Simulation summary

1. gaseous TaCl5(NH3)⁺, doublet, cation of: amminepentachlorotantalum: ωB97X-D3(BJ) ∠(Cl–Ta–N)_max 175 deg
2. gaseous TaCl4(NH2), name: amidotetrachlorotantalum: ωB97X-D3(BJ) ∠(Cl–Ta–N)_max 120 deg
3. gaseous TaCl4(NC4H8)⁺, doublet, cation of: tetrachloro(pyrrolidino)tantalum: ωB97X-D3(BJ) ∠(Cl–Ta–N)_max 175 deg